Simulation summary

Formula	Symmetry	System	Functional	Result
YPd2Al3	P6/mmm	+3% biaxial strain in the (10-10) plane, other dimensions held	DFT-PBEsol	wavenumber of the lowest-lying optical phonon at the Brillouin zone centre (negative if imaginary) 107.1 cm^-1
ordered Rb<sub>0.5</sub>K<sub>2.5</sub>P	P3m1	under biaxial strain of +0.75% in the (0001) plane	DFT-HSE06	wavenumber of the lowest-lying optical phonon at the Brillouin zone centre (negative if imaginary) 49.81 cm^-1
PdRb<sub>2</sub>F<sub>3</sub>Cl	Amm2	-	DFT-PBEsol	wavenumber of the lowest-lying optical phonon at the Brillouin zone centre (negative if imaginary) 66.78 cm^-1; relative permittivity ε<sub>r</sub> (electronic contribution, averaged over directions) 2.549; zero-frequency electronic refractive index (directional average) 1.597
ZnAu<sub>2</sub>Sr	R-3m	-	SevenNet-l3i5 (machine-learned potential)	wavenumber of the lowest-lying optical phonon at the Brillouin zone centre (negative if imaginary) 36.09 cm^-1